DFT results

Formula	System	Method	Remark	Result
interstitial O near the interface of Al2SiO5 on GaN(0001)	1.3 Å into the GaN from interface 2, the N face, (000-1), of GaN against Al2SiO5, bonded to 4 Ga at charge +2, bonded to 3 Ga at charge -2	HSE06	one site in one model; a metastable level; this method missed its lab check	trap energy E_T − E_v in GaN band-edge reference, vertical transition +1 → 0 2.38 eV; E_relax after vertical transition (+1 → 0) 1.20 eV; trap energy E_T − E_v in GaN band-edge reference, vertical transition 0 → +1 0.10 eV; E_relax after vertical transition (0 → +1) 1.09 eV; configuration-coordinate difference ΔQ between the +1 and 0 charge states 3.1 amu^½ Å
near-interface Si dangling bond with three N back-bonds at Si₃N₄/GaN(1-100)	4.5 angstroms inside the Si₃N₄ (amorphous) from interface 1	HSE06	one site in one model; a metastable level; this method missed its lab check	trap energy E_T − E_v in GaN band-edge reference, vertical transition -1 → 0 2.09 eV; E_relax after vertical transition (-1 → 0) 1.12 eV; configuration-coordinate difference ΔQ between the 0 and -1 charge states 1.9 amu^½ Å
vacant Ga site near the interface of pseudomorphic Al₀.₂₅Ga₀.₇₅N on GaN(0001)	3.6 Å inside GaN from its Ga-polar (0001) interface with Al₀.₂₅Ga₀.₇₅N (interface 1), bonded to 4 N	HSE06	one site in one model; this method missed its lab check	trap energy E_T − E_v in GaN band-edge reference, vertical transition -1 → -2 2.41 eV; E_relax after vertical transition (-1 → -2) 0.60 eV; trap energy E_T − E_v in GaN band-edge reference, vertical transition -2 → -1 1.28 eV; E_relax after vertical transition (-2 → -1) 0.54 eV; configuration-coordinate difference ΔQ between the -1 and -2 charge states 1.8 amu^½ Å